Calculated properties

crystal & theory & Ti-N distance in the transition state (breaking bond) [Å] & magnitude of the transition state's imaginary frequency (rigid slab) [cm-1] & net Bader charge on the adsorbate in the transition state [e] & zero-point correction to the forward barrier [eV] \\
\hline
the reaction Ti(NH3)I2* → TiI2* + NH3* on N/Ti-terminated TiN(100) & rev-vdW-DF2 & 2.64 & 47 & -0.02 & -0.02 \\